First-principles data

Ga3InSb4 (R3m)
functional: GGA-PBEsol
remark: doubtful: the cell isn't fully relaxed; without LO-TO splitting
maximum zone-center phonon frequency (no LO-TO splitting): 248 cm^-1

In2CuSn3 (P63/mmc)
functional: MACE-MPA-0 (machine-learned potential)
remark: without LO-TO splitting
maximum zone-center phonon frequency (no LO-TO splitting): 138 cm^-1

Hg2SSe (P3m1), uniaxially strained by +1% along [0001]
functional: PET-OMat-S (machine-learned potential)
remark: without LO-TO splitting
maximum zone-center phonon frequency (no LO-TO splitting): 221 cm^-1

hcp Al (P63/mmc), +1% biaxial strain in the (0001) plane, other dimensions held
functional: GGA-PBEsol
remark: without LO-TO splitting
maximum zone-center phonon frequency (no LO-TO splitting): 302 cm^-1